formula & system & method & remark & result \\
\hline
the reaction CH3CCH3* → CH3CCH2* + H* on W(110) & - & r²SCAN+rVV10//rev-vdW-DF2 & not checked against measurements & reaction energy relative to isolated adsorbed species, without coadsorbate interactions -1.30 eV \\
H transfer from NH3* to Me-amd* to form HMe-amd* and NH2* on Ru(10-11) & HMe-amd: N,N'-dimethylacetamidine, Me-amd: N,N'-dimethylacetamidinate & r²SCAN+rVV10//rev-vdW-DF2 & not checked against measurements & reaction energy relative to isolated adsorbed species, without coadsorbate interactions 0.00 eV \\
reaction tmm* → CH2C(CH)CH2* + H* on Al-terminated RuAl(100) & tmm: trimethylenemethane & RPBE//rev-vdW-DF2 & not checked against measurements & reaction energy relative to isolated adsorbed species, without coadsorbate interactions 0.78 eV \\
amorphous HfO2 with 6.7 OH per nm² & reaction PCl3 → PCl2* + Cl*, 1.19 nm² cell & optB88-vdW//r²SCAN+rVV10 & not checked against measurements; one patch of a glass that a learned potential made; other bonds change too & adsorbed-product state energy with respect to the isolated reactants -1.91 eV \\
H atom transfer from adsorbed CH2NH2 to the Si-terminated CoSi2(111) surface, leaving CH2NH* & - & rev-vdW-DF2 & not checked against measurements & reaction energy relative to isolated adsorbed species, without coadsorbate interactions -0.36 eV \\
reaction MoHCp2* → MoH(Cp)* + (Cp)* on Mo(110) & - & rev-vdW-DF2 & this method puts whole depositions too far uphill & reaction energy relative to isolated adsorbed species, without coadsorbate interactions -0.28 eV \\
elementary step Ir(CH2CHCH2)2* + O* → Ir(CH2CHCH2)* + CH2CH(CH2)O* on Ir(111) & - & rev-vdW-DF2 & this method puts whole depositions too far uphill & reaction energy relative to isolated adsorbed species, without coadsorbate interactions 0.23 eV \\
cyclo[CH(SiI2)CHCHCHCH](ads) → Cp(ads) + SiI2(ads) on the Si-terminated (111) surface of C54-TiSi2 & - & optB88-vdW//rev-vdW-DF2 & not checked against measurements; the surface itself rearranges & reaction energy relative to isolated adsorbed species, without coadsorbate interactions -0.18 eV \\